DFT results

With rev-vdW-DF2//r2SCAN+rVV10, we obtain for the etch step (*O)(*Si)(*SiH)SiF + HF(g) → (*O)(*SiH)SiF2 + *SiH (HF breaking the Si-Si back bond; O inserted in one of its back bonds) on silicon (100)-(2×1) with a single hydrogen on each dimer atom (in-plane supercell area: 1.18 nm2) (remark: r2SCAN+rVV10 missed its lab check on barriers) an activation barrier (from the adsorbed state) of 1.57 eV, a transition-state energy (relative to the separated reactants) of 1.20 eV and a reverse barrier of 2.58 eV.

With ωB97M-V//r2SCAN+rVV10, we obtain for the reaction O-SiH2(NHtBu)* → O-SiH2(NH2)* + Me2C=CH2 (alkene elimination; following O-H* + SiH2(NHtBu)2 → O-SiH2(NHtBu)* + tBuNH2; the grafted Si is bonded to one O of the surface) on α-cristobalite SiO2(101) with 4.9 single silanols per nm² (1.63 nm² cell) (remark: not checked against measurements) an activation barrier of 2.16 eV and a reverse barrier (from the adsorbed products) of 1.59 eV.